Simulation summary

LAK on r2SCAN geometries predicts that the O atom (of those within 4 Å) whose 1s level changes most at an O vacancy (charge 0) in indium zinc oxide (amorphous, 2 In per 1 Zn) (remark: such values missed their lab check; a learned potential made the glass; some sites may ionize in a larger cell; some sites aren't minima in HSE06; some sites include a lasting rearrangement of the glass) has a size of the quadrupole coupling C_Q of ¹⁷O (mean over 23 sites) of 3.14 MHz, a size of the quadrupole coupling C_Q of ¹⁷O (lowest of 23 sites) of 1.04 MHz, a size of the quadrupole coupling C_Q of ¹⁷O (highest of 23 sites) of 5.24 MHz, a scatter (1σ) of the size of the quadrupole coupling C_Q of ¹⁷O (over 23 sites) of 1.39 MHz, a size of the quadrupole coupling C_Q of ¹⁷O (mean over the 7 sites where it's bonded to 3 In) of 4.72 MHz and a size of the quadrupole coupling C_Q of ¹⁷O (mean over the 6 sites where it's bonded to 3 In and 1 Zn) of 2.23 MHz.
LAK on r2SCAN geometries gives a hydroxyl's O at interstitial H (charge -1; with two electrons trapped on metals) in indium zinc oxide (amorphous, 1 In per 3 Zn) (remark: such values missed their lab check; a learned potential made the glass; most sites may ionize in a larger cell; most sites include a lasting rearrangement of the glass; most sites are probably less stable than at charge +1) a size of the quadrupole coupling C_Q of ¹⁷O (mean over the 7 sites where it's bonded to 3 Zn) of 5.43 MHz.
r²SCAN gives a hydroxyl's O at interstitial H (charge -1; with two electrons trapped on metals) in indium zinc oxide (amorphous, 1 In per 1 Zn) (remark: such values missed their lab check; a learned potential made the glass; most sites may ionize in a larger cell; some sites aren't minima in HSE06; most sites include a lasting rearrangement of the glass; most sites are probably less stable than at charge +1) a size of the quadrupole coupling C_Q of ¹⁷O (mean over the 7 sites where it's bonded to 3 In) of 5.36 MHz, a size of the quadrupole coupling C_Q of ¹⁷O (mean over the 3 sites where it's bonded to 1 In and 2 Zn) of 5.41 MHz and a size of the quadrupole coupling C_Q of ¹⁷O (mean over the 4 sites where it's bonded to 3 Zn) of 4.97 MHz.
r²SCAN predicts that a hydroxyl's O at interstitial H (charge -1; with two electrons trapped on metals) in a-InGaZnO (In:Ga:Zn = 1:2:1) (remark: such values missed their lab check; a learned potential made the glass; some sites may ionize in a larger cell; most sites include a lasting rearrangement of the glass; most sites are probably less stable than at charge +1) has a size of the quadrupole coupling C_Q of ¹⁷O (mean over 33 sites) of 5.86 MHz, a size of the quadrupole coupling C_Q of ¹⁷O (lowest of 33 sites) of 3.66 MHz, a size of the quadrupole coupling C_Q of ¹⁷O (highest of 33 sites) of 8.15 MHz, a scatter (1σ) of the size of the quadrupole coupling C_Q of ¹⁷O (over 33 sites) of 1.07 MHz, a size of the quadrupole coupling C_Q of ¹⁷O (mean over the 4 sites where it's bonded to 2 Ga) of 7.15 MHz and a size of the quadrupole coupling C_Q of ¹⁷O (mean over the 5 sites where it's bonded to 1 Ga and 1 Zn) of 6.51 MHz.